r2SCAN gives orthorhombic CeSc2WO8 (cerium scandium tungsten oxide) (Cmmm) a field gradient Vzz (Ce) of 27.5 ×10²¹ V/m², a field gradient's asymmetry (Ce) of 0.27, a field gradient Vzz (Sc) of 2.37 ×10²¹ V/m², a field gradient's asymmetry (Sc) of 0.89, a quadrupole coupling size (Sc) of 12.6 MHz and a highest NQR line (Sc) of 2.47 MHz.
r2SCAN+rVV10 gives TcSbO2F8 (P21/c) an electron mass (along c) of 33 m_e.
r2SCAN predicts that orthorhombic intermetallic Ta2Nb3 (Fmmm) has a unscreened plasma energy of free electrons of 8.08 eV, a least unscreened plasma energy over polarisations of 7.43 eV, a lowest plasmon of 13.70 eV, a plasmonic quality −ε1/ε2 at 633 nm of 0.19, a sunlight absorbed by an opaque piece of 31 % and a daylight through a 10 nm film of 29 %.
r2SCAN+rVV10 predicts that monoclinic Ge2SiSe4 (P21/c) has a field gradient Vzz (Si) of -0.57 ×10²¹ V/m² and a field gradient's asymmetry (Si) of 0.99.